Calculated properties

crystal; symmetry; system; theory; remark; result
LaPd6As4; No. 187; B at an interstitial site; r2SCAN meta-GGA; -; "interstitial boron binding energy -0.38 eV; change in cell volume induced by one extra boron atom 10.6 Å3; change in total cell magnetisation on addition of one boron atom 0.00 Bohr magnetons"
hcp Co; -; B at an interstitial site; r2SCAN meta-GGA; -; "interstitial boron binding energy -0.65 eV; change in cell volume induced by one extra boron atom 11.5 Å3; change in total cell magnetisation on addition of one boron atom 1.47 Bohr magnetons"
MoPt3Si4; Pnma; interstitial B; r2SCAN meta-GGA; -; "interstitial boron binding energy -2.12 eV; change in cell volume induced by one extra boron atom 5.2 Å3; change in total cell magnetisation on addition of one boron atom 0.00 Bohr magnetons"
Ti8ON3; No. 12; B at an interstitial site; r2SCAN meta-GGA; -; "interstitial boron binding energy 0.74 eV; change in cell volume induced by one extra boron atom 6.3 Å3; change in total cell magnetisation on addition of one boron atom 0.00 Bohr magnetons"
SrZnO2; No. 62; B at an interstitial site; r2SCAN meta-GGA; -; "interstitial boron binding energy -2.27 eV; change in cell volume induced by one extra boron atom 15.9 Å3; change in total cell magnetisation on addition of one boron atom 1 Bohr magnetons"
Mo3C2; No. 167; B at an interstitial site; r2SCAN meta-GGA; -; "interstitial boron binding energy -0.33 eV; change in cell volume induced by one extra boron atom 4.7 Å3; change in total cell magnetisation on addition of one boron atom 0.00 Bohr magnetons"
Pt7Ag3; No. 38; B at an interstitial site; r2SCAN meta-GGA; -; "interstitial boron binding energy 1.06 eV; change in cell volume induced by one extra boron atom 9.3 Å3; change in total cell magnetisation on addition of one boron atom 0.00 Bohr magnetons"
ScZr3O; No. 221; B at an interstitial site; r2SCAN meta-GGA; -; "interstitial boron binding energy 0.71 eV; change in cell volume induced by one extra boron atom 10.8 Å3; change in total cell magnetisation on addition of one boron atom 0.00 Bohr magnetons"
ordered Hf0.8Ti0.2N; No. 166; B at an interstitial site; r2SCAN meta-GGA; with one N atom pushed out of its site; "interstitial boron binding energy -2.91 eV; change in cell volume induced by one extra boron atom 12.9 Å3"
Mn3C2; No. 167; B at an interstitial site; r2SCAN meta-GGA; -; "interstitial boron binding energy -0.65 eV; change in cell volume induced by one extra boron atom 2.4 Å3; change in total cell magnetisation on addition of one boron atom -2.02 Bohr magnetons"
HfTi2N2; Immm; interstitial B; r2SCAN meta-GGA; -; "interstitial boron binding energy 0.66 eV; change in cell volume induced by one extra boron atom 2.6 Å3; change in total cell magnetisation on addition of one boron atom 0.00 Bohr magnetons"
ordered Mg0.2Hg0.8Te; No. 119; B at an interstitial site; r²SCAN+rVV10; may include the filling of a band; interstitial boron binding energy -2.66 eV
Sc5TiN6; No. 12; B at an interstitial site; r2SCAN meta-GGA; -; "interstitial boron binding energy -3.71 eV; change in cell volume induced by one extra boron atom 9.2 Å3; change in total cell magnetisation on addition of one boron atom 0.00 Bohr magnetons"
Mo2C; No. 60; B at an interstitial site; r2SCAN meta-GGA; -; "interstitial boron binding energy -0.65 eV; change in cell volume induced by one extra boron atom 6.3 Å3; change in total cell magnetisation on addition of one boron atom 0.00 Bohr magnetons"
Mg2C3; No. 12; B at an interstitial site; r2SCAN meta-GGA; with one C atom pushed out of its site, with the framework broken; interstitial boron binding energy -2.49 eV
HfTi2N4; No. 63; B at an interstitial site; DFT (PBEsol); -; "interstitial boron binding energy 2.79 eV; change in cell volume induced by one extra boron atom 2.7 Å3; change in total cell magnetisation on addition of one boron atom 0.00 Bohr magnetons"
Pd6Ag3Te; P21/m; interstitial B; r2SCAN meta-GGA; -; "interstitial boron binding energy 0.40 eV; change in cell volume induced by one extra boron atom 9.6 Å3; change in total cell magnetisation on addition of one boron atom 0.00 Bohr magnetons"
CaNi4Zn; Cmmm; interstitial B; r2SCAN meta-GGA; -; "interstitial boron binding energy -0.04 eV; change in cell volume induced by one extra boron atom 11.1 Å3; change in total cell magnetisation on addition of one boron atom 0.38 Bohr magnetons"
MAX-phase Zr2GaC; -; B at an interstitial site; r2SCAN meta-GGA; -; "interstitial boron binding energy 0.37 eV; change in cell volume induced by one extra boron atom -4.0 Å3; change in total cell magnetisation on addition of one boron atom 0.00 Bohr magnetons"
Fe3Al2Si3; P-1; interstitial B; r2SCAN meta-GGA; -; "interstitial boron binding energy -2.04 eV; change in cell volume induced by one extra boron atom 8.8 Å3; change in total cell magnetisation on addition of one boron atom 3 Bohr magnetons"
Zr6As2O; C2/m; interstitial B; r2SCAN meta-GGA; -; "interstitial boron binding energy 1.37 eV; change in cell volume induced by one extra boron atom 8.0 Å3; change in total cell magnetisation on addition of one boron atom 0.00 Bohr magnetons"
NbRhP; No. 62; B at an interstitial site; r2SCAN meta-GGA; -; "interstitial boron binding energy -1.82 eV; change in cell volume induced by one extra boron atom 8.8 Å3; change in total cell magnetisation on addition of one boron atom 0.00 Bohr magnetons"
FeB-type TiSi; Pnma; interstitial B; r2SCAN meta-GGA; -; "interstitial boron binding energy -1.32 eV; change in cell volume induced by one extra boron atom 6.5 Å3; change in total cell magnetisation on addition of one boron atom 0.00 Bohr magnetons"
MnP-type NiSi; -; B at an interstitial site; r2SCAN meta-GGA; -; "interstitial boron binding energy -2.14 eV; change in cell volume induced by one extra boron atom 6.0 Å3; change in total cell magnetisation on addition of one boron atom 0.00 Bohr magnetons"